Calculated properties

| Formula | Functional | Remark | Energy barrier for interstitial carbon migration parallel to [-130] [eV] |
|---|---|---|---|
| carbon diffusion along the (001) Σ5 twist boundary in fcc Cu | r2SCAN | this method missed its lab check; may depend on the cell's width | 0.69 |